crystal, theory, remark, result
film of FeCo(110) (Pm-3m) on SrCN2(01-12) (R-3m), r2SCAN+rVV10, this method failed a lab check: work of separation, work of separation 0.676 J/m²
film of RbHgF3(100) (Pm-3m) on CsCuO(100) (Cmcm), r2SCAN+rVV10, -, work of separation 1.05 J/m²; shortest distance across 2.17 Å; interface dipole 1.16 eV
P63/mmc C(0001) on Fm-3m SrCl2(111), r2SCAN+rVV10, this method failed a lab check: work of separation, work of separation 0.218 J/m²
TaN-terminated Ta2N(11−21) (ε-Fe2N structure)–Cu(111) interface, r2SCAN+rVV10, -, work of separation 3.40 J/m²; work of adhesion (at most twice the metal's surface energy) 3.40 J/m²; contact angle 33.4 degrees; spacing 2.17 Å
"Fdd2 PtF4(010) on Fd-3m Si(110), fit 4", r2SCAN+rVV10, -, work of separation 4.68 J/m²; shortest distance across 1.58 Å; interface dipole 5.26 eV
film of Gd2O3(110) (Ia-3) on CuAlSe2(110) (I-42d), r2SCAN+rVV10, -, work of separation 1.61 J/m²; shortest distance across 1.75 Å; interface dipole -3.03 eV
film of InSb(110) (F-43m) on CaZnF4(101) (I41/a), r2SCAN+rVV10, -, work of separation 0.567 J/m²; shortest distance across 2.06 Å; interface dipole -0.0679 eV
"film of Mo3Al2C(110) (P4132) on Th(111) (Fm-3m), lattice match 4", r2SCAN+rVV10, -, work of separation 3.07 J/m²; shortest distance across 2.38 Å; contact potential 0.843 eV
film of MoS2(0001) (R3m) on BaO2(001) (I4/mmm), r2SCAN+rVV10, -, work of separation 0.407 J/m²; shortest distance across 3.00 Å; interface dipole 0.304 eV
Fm-3m Al(100) on I4/mmm TaNi2(001), r2SCAN+rVV10, -, work of separation 4.07 J/m²; shortest distance across 2.30 Å; contact potential -0.892 eV
"I4/mmm In(001) on Pm-3m TaIr3(110), fit 4", r2SCAN+rVV10, -, work of separation 3.64 J/m²; shortest distance across 2.67 Å; contact potential -0.557 eV
film of Nb3B4(001) (Immm) on Bi2Te3(0001) (R-3m), r2SCAN+rVV10, this method failed a lab check: work of separation, work of separation 2.32 J/m²
"F-43m GaAs(110) on Pnma YScO3(100), fit 2", r2SCAN+rVV10, -, work of separation 1.29 J/m²; shortest distance across 1.93 Å; interface dipole 1.27 eV
film of AlN(11-20) (P63mc) on TaON(100) (P21/c), r2SCAN+rVV10, -, work of separation 3.38 J/m²; shortest distance across 1.71 Å; interface dipole -1.97 eV
film of TiAlN2(001) (P4/mmm) [rock salt (100)] on PdTe2(0001) (P-3m1), r2SCAN+rVV10, -, work of separation 1.54 J/m²; shortest distance across 2.80 Å; contact potential -3.21 eV
film of CaSO4(100) (Cmcm) on Ge2As2Te5(0001) (P-3m1), r2SCAN+rVV10, -, work of separation 0.248 J/m²; shortest distance across 3.26 Å; interface dipole 0.0581 eV